{"compound": "bare Co(0001)", "system": "surface Co atom (bonded to 12 Co; 1.9 Å below the surface's top heavy atom; one of 16 alike)", "method": "r2SCAN+rVV10", "shortest bond length Co-Co [Å]": 2.39, "longest bond length Co-Co [Å]": 2.51}